ZrO2 (polar orthorhombic, Pca2_1) co-doped with Al on 6.25% and Sc on 6.25% of cation sites, with charge-compensating vacancies on 3.12% of the O sublattice, stress-free, one quasi-random Zr28Al2Sc2O62 cell / DFT-HSE06 (remark: the polar phase is strongly distorted; a more distorted form of the stress-free polar phase is lower; linear only in small fields) / mean static permittivity (at fixed strain): 30.7 / static permittivity along the long axis a (at fixed strain): 20.3 / static permittivity along b (at fixed strain): 28.1 / static permittivity along the polar axis c (at fixed strain): 43.6
zinc-blende InP, Ca_In, charge -1, no free-carrier scattering, 1e20 defects/cm³ / HSE06 (partly with r2SCAN force constants) + T-matrix and Boltzmann transport (remark: the same calculation in r2SCAN missed its lab check on dopants that give free carriers; the defect's scattering is probably a little low) / lattice thermal conductivity at 300 K (with only the defect's force-constant change): 26.5 W/(m K)